We ran HSE06-D3(BJ)//r²SCAN+rVV10 on the reaction O-GaMe2* + AcOH → O-GaMe(OAc)* + CH4 (co-reactant's ligand exchange; following O-H* + GaMe3 → O-GaMe2* + CH4; the grafted Ga is bonded to one O and one OH of the surface) on α-cristobalite SiO2(101) with a single-silanol density of 4.9 nm⁻² (1.63 nm² surface cell) and found that its lowest unoccupied eigenvalue of the final-state slab (E_vac = 0, any gas-phase product removed) is -1.04 eV.